{"formula": "Br-passivated 2×1 Si(100) surface with each dimer atom capped by a single Br", "case": "one impact of a neutral 50 eV Ar atom, incident at 75° from the normal, on a line that passes 1.18 Å from Br 2.1 Å above the top and 0.66 Å from Br 2.1 Å above the top, slab at 0 K", "xc": "r2SCAN molecular dynamics", "remark": "one trajectory, not a mean", "kinetic energy of the remaining atoms at the end of the simulation (229 fs) [eV]": 2.13, "increase in potential energy at the end of the 229 fs run [eV]": 1.34, "energy lost to the surrounding solid (modeled as damping) by the end of the simulation at 229 fs [eV]": 0.57}
{"formula": "amorphous In-Ga-Zn oxide (In:Ga:Zn = 4:2:3)", "case": "O atom (bonded to 1 In and 3 Zn; 3.71 Å from the defect) at an O vacancy holding one H (charge -1; as H on metal; the missing O was bonded to 1 In, 1 Ga and 1 Zn; nearest metals Ga at 1.8 Å, Zn at 2.5 Å, In at 2.6 Å, Zn at 3.0 Å and In at 3.5 Å)", "xc": "LAK on r2SCAN geometries", "remark": "such values missed their lab check; a learned potential made the glass; it may ionize in a larger cell; metals trap two of the electrons, and in HSE06 such forms are almost never as stable as charge +1", "¹⁷O quadrupole coupling C_Q (eQV_zz/h) [MHz]": -1.85}
{"formula": "α-cristobalite SiO2(101) surface with 4.9 single silanol groups per nm²", "case": "band of the N-C stretch of CH2 bonded to C and N (mixed with the C-C stretch of CH3 bonded to C; the lower in wavenumber of 2 such; one mode per cell) at the reacting site after the step O-H* + Hf(NEtMe)4 → O-Hf(NEtMe)3* + HNEtMe, cell area 1.6 nm²", "xc": "r2SCAN+rVV10", "remark": "the product may have lower forms", "mean bond distance of the stretching bonds [angstrom]": 1.479, "Cartesian spring constant between the bonded atoms along the internuclear axis [eV/Å²]": 16.2, "proportion of the band due to the named motion [%]": 41}
{"formula": "an adlayer of acac on Rh(100)", "case": "1.82 nm² cell, acac: acetylacetonate", "xc": "optB88-vdW//rev-vdW-DF2", "remark": "not checked against measurements", "average formation energy ΔE_form per adsorbed species at 3.9 adsorbates/nm², with gaseous CH4, H2O and H2 as references [eV]": 4.34, "average formation energy ΔE_form per adsorbed species at 4.4 adsorbates/nm², with gaseous CH4, H2O and H2 as references [eV]": 4.62, "average formation energy ΔE_form per adsorbed species at 5.0 adsorbates/nm², with gaseous CH4, H2O and H2 as references [eV]": 4.82}
{"formula": "zincblende CdTe", "case": "substitutional iridium on the cadmium site", "xc": "r2SCAN+rVV10", "remark": "this charge state isn't settled", "Bader charge of the Ir atom in charge state +1 [e]": -0.24}
{"formula": "(111) face of bare gold", "case": "ordered monolayer of the alcohol C12H26O (R-OH → RO* + ½ H2, R = dodecyl), packing density 3.92 molecules/nm², 2 per supercell", "xc": "BEEF-vdW on rev-vdW-DF2 geometries", "remark": "not checked against measurements; without the herringbone reconstruction", "energy change per molecule on reaction of the gas with the uncoated surface (negative if energy is released) [eV]": 0.48, "Φ_bare [eV]": 5.39}
{"formula": "monoclinic ZrO2", "case": "substitutional osmium on the zirconium site, charge -1, spin 1/2, about C1 symmetry, nucleus: Zr with 7 O at 2.06 to 2.26 Å, 3.19 Å from the atom with the most spin", "xc": "DD-PBE0 on HSE06 geometries", "remark": "hardly checked against measurements for such a metal; the isotropic part is numerically unsure by about 3 MHz; the isotropic part lacks core polarization", "⁹¹Zr isotropic hyperfine coupling constant [MHz]": -12.9}
{"formula": "amorphous indium zinc oxide with an atomic In:Zn ratio of 2:1", "case": "Zn atom (bonded to 5 O; 2.53 Å from the defect) at interstitial H (charge -1; as a hydroxyl; nearest metals In at 2.2 Å, In at 2.5 Å, Zn at 2.5 Å, In at 2.9 Å and Zn at 3.2 Å)", "xc": "DFT-r2SCAN", "remark": "such values missed their lab check; a learned potential made the glass; it may ionize in a larger cell; metals trap two of the electrons, and in HSE06 such forms are almost never as stable as charge +1", "⁶⁷Zn quadrupolar coupling constant C_Q [MHz]": -17.0, "quadrupole asymmetry parameter η": 0.71}
{"formula": "GaN in the flat-layer P6_3/mmc-type hexagonal structure (planarity imposed), with Ca on 25% and Sn on 25% of cation sites", "case": "fully relaxed, single Ga24Ca12Sn12N48 SQS", "xc": "DFT-r2SCAN", "remark": "not checked against measurements", "unit-cell parameter a [angstrom]": 3.593, "cell length c [angstrom]": 4.736}
{"formula": "diamond-cubic Ge", "sg": "Fd-3m", "case": "vacancy of Ge next to interstitial H, in its lowest form at each charge", "xc": "DD-r2SCAN", "ΔV_rel (q = -2, E_F = E_V) [Å³]": -9.1, "trace of the relaxation volume tensor for q = -2, E_F at the CBM [Å³]": -24.6, "(dE_f/dε_∥)_min over orientations, (001) biaxial strain, tension positive, q = -2, E_F = E_VBM [meV/%]": 33, "upper bound over defect orientations of the formation energy change per unit tensile biaxial strain in the (001) plane, charge -2, Fermi level at VBM [meV/%]": 98, "strain derivative of the defect formation energy for uniaxial stress along [110] (tensile strain positive), charge state -2, E_F at the VBM, minimum over defect orientations [meV/%]": 1, "max ∂E_form/∂ε for [110] uniaxial stress, tension positive, maximum taken over orientations, charge state q = -2, ε_F = VBM [meV/%]": 95}
{"formula": "wurtzite GaN", "sg": "P63mc, hexagonal", "case": "pair made of substitutional zinc on the gallium site and a nitrogen monovacancy, charge +1, spin 1/2, about Cs symmetry, nucleus: Ga with 3 N at 1.89 Å, 3.51 Å from the atom with the most spin", "xc": "PBEsol on HSE06 geometries", "remark": "this charge is never the stable one", "C_Q(⁶⁹Ga) [MHz]": 84.2, "∫(ρ↑ − ρ↓) dV over the atom's Voronoi cell [electrons]": 0.132}
{"formula": "the reaction CH2CHCH* → CHCHCH* + H* on Ir(100)", "xc": "RPBE//rev-vdW-DF2", "remark": "not checked against measurements", "reaction energy at infinite separation of the adsorbed species [eV]": -0.53}
{"formula": "As-decorated bcc Mo Σ3(110) twist GB", "case": "one solute per 0.84 nm² of boundary area", "xc": "DFT-r2SCAN", "remark": "not checked against measurements", "surface segregation energy from a substitutional site in bulk Mo, solute left at its as-cleaved site (negative if bound) [eV]": -2.28}
{"formula": "reaction Ru(tmm)* → Ru* + tmm* on Al/Ru-terminated RuAl(110)", "case": "tmm: trimethylenemethane", "xc": "optB88-vdW//rev-vdW-DF2", "remark": "this method puts whole depositions too far uphill", "reaction energy at infinite separation of the adsorbed species [eV]": 0.35}
{"formula": "GaP", "sg": "F-43m, cubic", "case": "struck Ga lattice atom, PKA coordinated by 4 P, 144-atom supercell, 0 K, recoil direction [-1 0.15 0.55], 46° from the direction to a bonded neighbor, impact parameter 1.1 Å with the P atom 4.4 Å ahead, single trajectory, PKA energy 27.1 eV", "xc": "PBEsol on r2SCAN geometries", "remark": "not checked against measurements; may depend on the cell's size, as an interstitial ended nearer an image of its vacancy; run without spin, though a magnetic state lies lower", "stored energy of the relaxed damage [eV]": 6.38}
{"formula": "Ge vacancy defect near the (001) Ge/Al2O3 interface", "case": "interface 1, upper Ge (001) face/Al2O3, 4.7 Å on the Ge side, 4 Ge coordination at the site, E_F = E_V of Ge, vs. Ge", "xc": "HISS", "remark": "one site in one model; not converged with the cell's size; not checked against measurements", "defect formation energy E_f for q = +1 [eV]": 3.72, "defect formation energy E_f for q = 0 [eV]": 3.63, "defect formation energy E_f for q = -1 [eV]": 3.85, "defect formation energy E_f for q = -2 [eV]": 3.87, "defect formation energy E_f for q = -3 [eV]": 4.58}
{"formula": "bare SnO2(110) in the rutile structure", "case": "ordered monolayer of the thiol C11H25NS (R-SH → RS* + H*, R = 11-aminoundecyl, H* on a surface anion), packing density 3.11 molecules/nm², 2 per supercell", "xc": "rev-vdW-DF2", "remark": "this kind of calculation missed its lab check; sensitive to the slab's thickness; such changes were mostly too negative", "vacuum level shift ΔE_vac on coating, excluding band bending [eV]": -1.24}
{"formula": "reactant complex of the gas-phase oxidative addition Cu(acac) + H2O → CuH(acac)(OH)", "case": "singlet; acac: acetylacetonate", "xc": "PW6B95-D3(BJ)//ωB97X-D3(BJ)", "remark": "not checked against measurements", "enthalpy relative to the separated reactants at 298 K [kJ/mol]": -63.2}
{"formula": "zincblende Ge0.5Si0.5", "sg": "F-43m, cubic", "case": "substitutional iridium on the germanium site, ordered host, defect in charge state 0, spin 2S = 1", "xc": "DFT-r2SCAN", "smallest eigenvalue of the on-site force-constant matrix of Ir [eV/Å²]": 17.7, "on-site IFC of Ir (intermediate axis) [eV/Å²]": 17.7, "largest eigenvalue of the on-site force-constant matrix of Ir [eV/Å²]": 20.2}
{"formula": "clean (0001) surface of ruthenium", "case": "C atom (bonded to 3 H and Si; one of 3 alike) of intact adsorbed SiMe3(NEt2), surface coverage 0.99 nm⁻²", "xc": "PBEsol ΔSCF on r2SCAN+rVV10 geometries", "remark": "not checked against measurements; the hole is probably overscreened in this small cell; a charge-transfer final state, so the main line may lie higher", "core-level C 1s binding-energy shift (relative to C bonded to 3 H and Si in gaseous SiMe3(NEt2), after adding the adsorbate-free surface's work function) [eV]": 0.51}
{"formula": "periclase (MgO)", "case": "pair made of substitutional titanium on the magnesium site and an oxygen monovacancy, charge -1, spin 3/2, about C4v symmetry, nucleus: Mg with 5 O at 2.12 to 2.13 Å, 3.92 Å from the atom with the most spin", "xc": "r2SCAN on HSE06 geometries", "remark": "the isotropic part lacks core polarization", "isotropic part of the ²⁵Mg hyperfine tensor [MHz]": 6.49, "b(²⁵Mg) = (A∥ − a)/2 [MHz]": 0.28}
{"formula": "amorphous gallium zinc oxide with an atomic Ga:Zn ratio of 1:1", "case": "Zn atom (bonded to 4 O at 1.91 to 2.09 Å), pristine, quenched model 3", "xc": "r2SCAN with semicore states", "remark": "such values missed their lab check; a learned potential made the glass; the sign means little, as η is near 1", "⁶⁷Zn quadrupolar coupling constant C_Q [MHz]": 25.2}
{"formula": "BN", "sg": "F-43m", "case": "Cu on B's site, charge 0, spin 1, about C2v symmetry, nucleus: N with 4 B at 1.55 to 1.57 Å, 4.02 Å from the atom with the most spin, mean of 4 alike", "xc": "DFT-HSE06", "p contribution to the site's PAW-sphere spin magnetisation [electrons]": 0.018}
{"formula": "gaseous InMe(NHMe)", "case": "name: methyl(methylamido)indium", "xc": "binary-encounter-Bethe (BEB) theory on G0W0 levels//ωB97X-D3(BJ)", "remark": "not checked against measurements", "electron energy E_max at peak ionization cross section [eV]": 72}
{"formula": "a regular As-As bond near the interface of Al2O3 on As-terminated GaAs(001)", "case": "1.0 Å into the GaAs from interface 1, the upper As-terminated (001) face of GaAs against Al2O3, total charge 0, reaction: among the atoms of As-As + HF, a step that breaks As-H and forms As-H", "xc": "DFT-r2SCAN", "remark": "one path at one site in one model; a more direct path may be much lower; not checked against measurements", "apparent reaction barrier measured from the isolated neutral site and gaseous HF [eV]": -0.47}
{"formula": "Ruddlesden-Popper phase Sr4Ti3O10 with 2 La-for-Sr and 2 Na-for-Sr substitutions per 2 formula units", "case": "lowest arrangement found, stress-free, space group Pc", "xc": "DD-PBE0 on r2SCAN+rVV10 geometries", "remark": "not checked against measurements; the Ruddlesden-Popper cell can't hold tilts that may lower it; its symmetry isn't settled", "theoretical band gap [eV]": 3.8}
{"formula": "hydroxylated α-Al2O3 (0001) facet with bridge-bonded OH at a surface concentration of 15.3/nm²", "case": "Si atom (in Cl4Si2; bonded to Cl and Si, and to 2 O of the surface) of the adsorbed product of the step O-H* + O-Si(SiCl3)Cl2* → (O)2Si(SiCl3)Cl* + HCl (earlier: Si2Cl6 binds at O-H and loses Cl as HCl; SiCl3 = trichlorosilyl), surface coverage 0.73 nm⁻²", "xc": "r2SCAN on r2SCAN+rVV10 geometries", "remark": "the product may have lower forms", "net Bader charge of the silicon atom in the ground state [e]": 2.67, "atoms-in-molecules (AIM) charge on Si with the core vacancy present and its charge counted [e]": 1.98, "adsorbate Bader electron gain in the core-hole state (overstates charge transfer)": 0.45}
{"formula": "SiMe3Cl adsorbed on fluorinated anatase TiO2(001), with 4.7 terminal F per nm²", "case": "adsorbed without dissociation, 0.78/nm²", "xc": "RPBE-D3//r2SCAN+rVV10", "remark": "not checked against measurements; the real surface's reconstruction is left out; at best metastable, as a reacted form is lower in r2SCAN+rVV10", "adsorption energy (negative if bound) [eV]": -0.37}
{"formula": "amorphous indium zinc oxide with an atomic In:Zn ratio of 1:5", "case": "Zn atom (bonded to 4 O at 1.94 to 2.03 Å) (the highest in coupling of 3 such), pristine, quenched model 6", "xc": "r2SCAN with semicore states", "remark": "such values missed their lab check; a learned potential made the glass", "⁶⁷Zn quadrupolar coupling constant C_Q [MHz]": 27.7}
{"formula": "H_i in the interfacial region of GeO2 on Ge(001)", "case": "interface 2, 2.5 Å deep in Ge, 1 bonded O neighbours when charged +1, 1 bonded Ge when charged -1", "xc": "DFT-HSE06", "remark": "one site in one model; a metastable level; includes a wider rearrangement of the stack; this method missed its lab check", "energy level above the valence band of germanium for a vertical change of charge state from 0 to -1 [eV]": 0.58, "relaxation energy after the vertical transition from charge 0 to -1 [eV]": 0.44, "energy level above the valence band of germanium for a vertical change of charge state from -1 to 0 [eV]": -0.06, "relaxation energy after the vertical transition from charge -1 to 0 [eV]": 0.20, "ΔQ (0/-1) [amu^½ Å]": 4.2}
{"formula": "Ta-doped HfS2 (P3̅m1), 11.1% Ta_Hf, 1.7×10²¹ cm⁻³", "case": "layered crystal in bulk form, neutral dopant superlattice, r2SCAN+rVV10 cell parameters of the undoped host, SOC excluded", "xc": "r2SCAN on r2SCAN+rVV10 geometries", "remark": "not checked against measurements", "unfolded spectral weight at the Fermi wave vector k_F [%]": 78, "Ta contribution to the band at the Fermi level [%]": 34, "fraction of the band on the replaced host atom prior to doping, at the Fermi surface [%]": 8.2}
{"formula": "monoclinic HfO2", "case": "pair made of substitutional barium on the hafnium site and substitutional tantalum on the hafnium site, net magnetization 0 μB (q = +1), 1 μB (q = 0)", "xc": "DFT-r2SCAN", "remark": "one charge is never the lowest (negative U); the host also self-traps holes; such energies were too low in their lab check", "vertical valence-band-to-defect transition energy, initial charge +1 [eV]": 4.18}